First-principles data

- Fe3MoAl2 [P3m1, No. 156]: RPA@PBEsol (remark: doubtful: it includes the strain energy of another functional's geometry) mixing energy relative to Fe2Al and Mo2Al in the P-3m1 structure 100.0 meV/atom